DFT results

r2SCAN+rVV10 gives a surface Mo atom (bonded to 10 Mo, and to 2 Si of the adsorbate; 0.1 Å above the adsorbate-free surface's top heavy atom) beside intact adsorbed Si2H6 on bare Mo(110) (coverage 0.89 per nm²) (remark: partly dissociated, with a bond stretched by over 18%; at best metastable, as a reacted form is lower) a min. Mo-Mo bond distance of 2.70 Å, a max. Mo-Mo bond distance of 3.18 Å, a shortest surface–adsorbate Mo–Si distance of 2.51 Å and a maximum bond length r_max(Mo–Si_ads) of 2.56 Å.